First-principles data

Compound, Case, Functional, Remark, Thermochemical threshold at 0 K [eV]
the gas-phase dissociative electron attachment e⁻ + Mo(NtBu)F → MoF⁻ + NtBu, -, CCSD(T)//ωB97X-D3(BJ), not checked against measurements; some of this molecule's thresholds have a large triples correction; a ground state's spin is unsure, 4.21
gas-phase ion-pair formation e⁻ + TeMe(NHtBu) → TeMe⁻ + NHtBu⁺ (rearranged) + e⁻, -, CCSD(T)//ωB97X-D3(BJ), not checked against measurements, 5.43
the gas-phase dissociative electron attachment e⁻ + SnMe3(NiPr2) → SnMe3 + NiPr2⁻, -, ωB97M-V//ωB97X-D3(BJ), not checked against measurements, 1.95
the gas-phase dissociative electron attachment e⁻ + GaCl2(OiPr) → GaCl(OiPr)⁻ + Cl, -, CCSD(T)//ωB97X-D3(BJ), not checked against measurements, 1.51
gas-phase dissociative electron attachment e⁻ + BMe2(SiMe3) → BMe2⁻ + SiMe3, -, r²SCAN-D4//ωB97X-D3(BJ), not checked against measurements, 3.46
gas-phase ion-pair formation e⁻ + YCp2Br → YCp2⁺ + Br⁻ + e⁻, -, r²SCAN-D4//ωB97X-D3(BJ), not checked against measurements, 6.37
gas-phase dissociative electron attachment e⁻ + SbMe2(OSiMe3) → SbMe(OSiMe3) + CH3⁻, -, ωB97M-V//ωB97X-D3(BJ), not checked against measurements, 2.48
gas-phase dissociative ionization e⁻ + SeCl(OtBu) → SeCl⁺ + OtBu + 2 e⁻, -, B2GP-PLYP-D3(BJ)//ωB97X-D3(BJ), not checked against measurements, 11.72
gas-phase dissociative electron attachment e⁻ + CoFCl(tmeda) → CoFCl⁻ + tmeda, tmeda: tetramethylethylenediamine, r²SCAN-D4//ωB97X-D3(BJ), not checked against measurements, -0.07
gas-phase ion-pair formation e⁻ + SnCl3(NMe2) → SnCl3⁻ + NMe2⁺ (rearranged) + e⁻, -, ωB97M-V//ωB97X-D3(BJ), not checked against measurements, 4.14
gas-phase ion-pair formation e⁻ + MnCp(CO)(OH2) → MnCp(CO)⁻ + H2O⁺ + e⁻, -, B2GP-PLYP-D3(BJ)//ωB97X-D3(BJ), not checked against measurements; a ground state's spin is unsure; spin-contaminated, 12.31
gas-phase ion-pair formation e⁻ + MgPhCl → MgPh⁺ + Cl⁻ + e⁻, -, CCSD(T)//ωB97X-D3(BJ), not checked against measurements, 7.93
gas-phase ion-pair formation e⁻ + Co(CO)2(NO)(SMe2) → Co(CO)2(NO)⁻ + Me2S⁺ + e⁻, -, ωB97M-V//ωB97X-D3(BJ), not checked against measurements; spin-contaminated, 8.07
the gas-phase dissociative ionization e⁻ + SnCl3(hfac) → SnCl3⁺ + hfac + 2 e⁻, hfac: hexafluoroacetylacetonato, ωB97M-V//ωB97X-D3(BJ), not checked against measurements, 11.70
gas-phase dissociative ionization e⁻ + CrCp(CO)(NO) → Cr(CO)(NO) + Cp⁺ + 2 e⁻, -, r²SCAN-D4//ωB97X-D3(BJ), not checked against measurements, 12.03
the gas-phase dissociative ionization e⁻ + SiCl2(NMe2) → SiCl2 + NMe2⁺ (rearranged) + 2 e⁻, -, ωB97M-V//ωB97X-D3(BJ), not checked against measurements, 7.87